First-principles data

According to RPBE-D3//r²SCAN+rVV10, pyridine adsorbed on bare α-MoO3(010) (molecularly adsorbed at 0.77 per nm²) has an adsorption energy, negative when adsorption is favourable of -0.31 eV.
According to r²SCAN on r²SCAN+rVV10 geometries, a surface O atom (bonded to H and Si, and to B of the adsorbate; donating an H bond to O; 0.2 Å below the adsorbate-free surface's top heavy atom) beside intact adsorbed BCl3 on amorphous SiO2 with 4.1 OH groups/nm² (surface coverage 0.69 nm⁻²) (remark: one small patch, and a learned potential made the glass; the surface is metastable, as it has a lower form) has a Q_Bader of O (ground state) of -1.56 e and a Bader charge of O with the core hole (hole charge included) of -0.91 e.
According to transition-state theory on rev-vdW-DF2//r²SCAN+rVV10 (no better than guessing on published processes), the initial uptake of bis(tert-butylimido)bis(dimethylamido)molybdenum after the inhibitor (dimethylamino)trimethylsilane (100 Pa; a layer with a one-molecule gap in each cell wherever it stays) on bare Mo(110) versus amorphous Si3N4 with surface densities of 4.3 nm⁻² NH2 and 4.3 nm⁻² NH (precursor pressure at the surface 10 Pa) (remark: this method missed its lab check on sticking probabilities; first steps on ideal surfaces, not a film's selectivity; one patch of a glass that a learned potential made; the slab has a lower form; this approach missed its lab check on selectivity; uptake on Mo(110) may be too high) has a decadic logarithm of the uptake rate ratio r(Mo(110))/r(Si3N4) at 150 °C of 6.9, a decadic logarithm of the uptake rate ratio r(Mo(110))/r(Si3N4) at 250 °C of 7.3 and a decadic logarithm of the uptake rate ratio r(Mo(110))/r(Si3N4) at 350 °C of 7.6.
At the PBEsol + Boltzmann transport with a constant mean free path level, L12 Ru3Nb (r²SCAN geometry) (remark: not checked against measurements) shows a transverse ordinary magnetoresistance Δρ/ρ_0 (three-axis mean, B × mean free path = 100 T·nm) of 1.0 %, a transverse ordinary magnetoresistance Δρ/ρ_0 (three-axis mean, B × mean free path = 1000 T·nm) of 21 %, a relative resistivity change from orbital motion in a longitudinal magnetic field, averaged over three axes at Bℓ = 100 T nm of 0.53 % and a relative resistivity change from orbital motion in a longitudinal magnetic field, averaged over three axes at Bℓ = 1000 T nm of 7.4 %.
At the HSE06 at r²SCAN's lattice level, the complex formed by H in an interstitial position and a B substitutional on C (H(i)–B(C)) in 4H-SiC in P6_3mc (4H polytype, charge 0, Cs symmetry, local vibrational mode: the highest of 2, mainly a stretch of B-H) shows a harmonic frequency ω of 2597 1/cm.
At the harmonic transition-state theory on r²SCAN+rVV10//rev-vdW-DF2 level, the reaction Mo(HF)(NH)F5* → Mo(NH)F5* + HF* on Mo/N-terminated β-Mo2N(001) (remark: the same calculation in rev-vdW-DF2 missed its lab check on barriers; a bond is so stretched that an adsorbate may be little more than its pieces; may include the slab's own magnetism; only an estimate, as no saddle converged) shows a log10 of the rate constant of the forward reaction in s⁻¹ at 200 °C of 11.4, a log10 of the rate constant of the forward reaction in s⁻¹ at 300 °C of 11.5 and a log10 of the rate constant of the forward reaction in s⁻¹ at 400 °C of 11.7.
At the DD-PBE0 level, chlorine substituting for oxygen in amorphous indium gallium zinc oxide (In:Ga:Zn = 1:1:2) (where the host O had bonds of 1.97 Å to Zn and 2.12, 2.17 and 2.30 Å to In, Fermi level at the bottom of the conduction band, with respect to 1/2 Cl2 and 1/2 O2) (remark: a learned potential made the glass; not checked against measurements; one site in one model; includes a lasting rearrangement of the glass) shows an E^f (q = +1) of 2.49 eV and an E^f (q = -1) of 1.68 eV.
At the r²SCAN+rVV10//rev-vdW-DF2 level, the dissociation of adsorbed SiH3F into adsorbed SiH2F and H on the Co/Si-terminated CoSi(100) surface (remark: the same calculation in rev-vdW-DF2 missed its lab check; it probably has a faster way to split; the slab's lower magnetic state isn't used) shows a transition-state energy relative to the adsorbed reactant of 0.12 eV and a TS energy vs. gas-phase reactant of -1.25 eV.